Simulation summary

With r²SCAN, we obtain for La2Zn3In3 [Pmmm] an elastic tensor component C44 of 28.7 GPa, an elastic tensor component C55 of 46.5 GPa and an elastic tensor component C66 of 34.1 GPa. Calculations on Sc3RhIn2AlGe2 [Amm2] with r²SCAN yield an elastic tensor component C11 of 171 GPa, an elastic tensor component C12 of 70.0 GPa, an elastic tensor component C13 of 68.4 GPa, an elastic tensor component C22 of 182 GPa, an elastic tensor component C23 of 60.0 GPa and an elastic tensor component C33 of 171 GPa. With r²SCAN, we obtain for ScRhPdCu [Pmmm] an elastic tensor component C44 of 93.7 GPa, an elastic tensor component C55 of 84.4 GPa and an elastic tensor component C66 of 86.9 GPa. Calculations on Fe3GaSi2 [P6/mmm] with r²SCAN yield an elastic tensor component C11 of 310 GPa, an elastic tensor component C12 of 84.9 GPa, an elastic tensor component C13 of 66.5 GPa, an elastic tensor component C33 of 300 GPa and an elastic tensor component C44 of 76.0 GPa. Calculations on C3H14FInN2O6P2 [P-1] with r2SCAN+rVV10 yield an elastic tensor component C11 of 81.0 GPa, an elastic tensor component C12 of 21.8 GPa, an elastic tensor component C13 of 31.9 GPa, an elastic tensor component C22 of 32.8 GPa, an elastic tensor component C23 of 23.4 GPa and an elastic tensor component C33 of 34.2 GPa. Calculations on GaTi4N3 [P63/mmc] with r²SCAN yield an elastic tensor component C11 of 434 GPa, an elastic tensor component C12 of 112 GPa, an elastic tensor component C13 of 118 GPa, an elastic tensor component C33 of 390 GPa and an elastic tensor component C44 of 164 GPa. Calculations on BaMoCoP2 [I-4m2] with r²SCAN yield an elastic tensor component C11 of 156 GPa, an elastic tensor component C12 of 63.6 GPa, an elastic tensor component C13 of 60.8 GPa, an elastic tensor component C33 of 107 GPa, an elastic tensor component C44 of 37.2 GPa and an elastic tensor component C66 of 53.3 GPa. Calculations on VMoO2 [Pc] with r2SCAN+U yield an elastic tensor component C46 of -16.3 GPa. With r²SCAN, we obtain for VNiAs [Pnma] an elastic tensor component C11 of 238 GPa, an elastic tensor component C12 of 101 GPa, an elastic tensor component C13 of 92.8 GPa, an elastic tensor component C22 of 232 GPa, an elastic tensor component C23 of 125 GPa and an elastic tensor component C33 of 279 GPa. Calculations on BaCa2SbP [P4mm] with r2SCAN+rVV10 yield an elastic tensor component C11 of 62.6 GPa, an elastic tensor component C12 of 13.6 GPa, an elastic tensor component C13 of 23.5 GPa, an elastic tensor component C33 of 29.5 GPa, an elastic tensor component C44 of 7.6 GPa and an elastic tensor component C66 of 22.4 GPa. With r²SCAN, we obtain for SrPt2O4 [I41/a] an elastic tensor component C16 of 21.8 GPa. Calculations on V2OF7 [Cm] with r2SCAN+U+rVV10 yield an elastic tensor component C44 of 1.6 GPa, an elastic tensor component C55 of 17.4 GPa, an elastic tensor component C66 of 1.8 GPa, an elastic tensor component C15 of -5.6 GPa, an elastic tensor component C25 of 0.9 GPa and an elastic tensor component C35 of -5.1 GPa. With r²SCAN, we obtain for Pb3ZrTi2O9 [Cm] an elastic tensor component C11 of 119 GPa, an elastic tensor component C12 of 66.0 GPa, an elastic tensor component C13 of 64.7 GPa, an elastic tensor component C22 of 249 GPa, an elastic tensor component C23 of 77.9 GPa and an elastic tensor component C33 of 231 GPa. With r²SCAN, we obtain for Y2Fe2B2C [C2/m] an elastic tensor component C11 of 290 GPa, an elastic tensor component C12 of 69.3 GPa, an elastic tensor component C13 of 60.8 GPa, an elastic tensor component C22 of 280 GPa, an elastic tensor component C23 of 76.4 GPa and an elastic tensor component C33 of 226 GPa. Calculations on Ca2Au4InGa3 [P-4m2] with r²SCAN yield an elastic tensor component C11 of 105 GPa, an elastic tensor component C12 of 53.7 GPa, an elastic tensor component C13 of 78.0 GPa, an elastic tensor component C33 of 119 GPa, an elastic tensor component C44 of 22.5 GPa and an elastic tensor component C66 of 19.6 GPa. With r2SCAN+rVV10, we obtain for TaV2Te6 [C2/m] an elastic tensor component C11 of 46.6 GPa, an elastic tensor component C12 of 26.0 GPa, an elastic tensor component C13 of 19.1 GPa, an elastic tensor component C22 of 87.8 GPa, an elastic tensor component C23 of 15.0 GPa and an elastic tensor component C33 of 76.4 GPa. With r²SCAN, we obtain for BiGeSbO6 [P-31c] an elastic tensor component C11 of 308 GPa, an elastic tensor component C12 of 138 GPa, an elastic tensor component C13 of 101 GPa, an elastic tensor component C33 of 191 GPa, an elastic tensor component C44 of 77.4 GPa and an elastic tensor component C15 of 27.2 GPa. With r²SCAN, we obtain for Rb3CaZn2F9 [P-3m1] an elastic tensor component C11 of 118 GPa, an elastic tensor component C12 of 48.2 GPa, an elastic tensor component C13 of 50.2 GPa, an elastic tensor component C33 of 113 GPa, an elastic tensor component C44 of 38.0 GPa and an elastic tensor component C14 of -3.1 GPa. With r²SCAN, we obtain for Ag2MgInF7 [Imma] an elastic tensor component C11 of 141 GPa, an elastic tensor component C12 of 67.8 GPa, an elastic tensor component C13 of 53.5 GPa, an elastic tensor component C22 of 104 GPa, an elastic tensor component C23 of 55.7 GPa and an elastic tensor component C33 of 86.7 GPa. Calculations on La2Rh2Ga [Cmce] with r²SCAN yield an elastic tensor component C44 of 9.1 GPa, an elastic tensor component C55 of 13.1 GPa and an elastic tensor component C66 of 6.1 GPa. With r²SCAN, we obtain for YScRu [P-62m] an elastic tensor component C11 of 135 GPa, an elastic tensor component C12 of 71.8 GPa, an elastic tensor component C13 of 81.4 GPa, an elastic tensor component C33 of 119 GPa and an elastic tensor component C44 of 37.7 GPa. With r2SCAN+rVV10, we obtain for CH5MnO4P [Pnma] (remark: elastically unstable) an elastic tensor component C44 of -6.1 GPa, an elastic tensor component C55 of 6.9 GPa and an elastic tensor component C66 of 5.2 GPa. With r²SCAN, we obtain for Fe6Ge2Si [P-62m] an elastic tensor component C11 of 272 GPa, an elastic tensor component C12 of 150 GPa, an elastic tensor component C13 of 137 GPa, an elastic tensor component C33 of 203 GPa and an elastic tensor component C44 of 91.8 GPa. Calculations on LaAs2P [Pm] with r²SCAN yield an elastic tensor component C44 of 34.9 GPa, an elastic tensor component C55 of 37.1 GPa, an elastic tensor component C66 of 59.3 GPa, an elastic tensor component C15 of -6.2 GPa, an elastic tensor component C25 of -4.5 GPa and an elastic tensor component C35 of -9.2 GPa.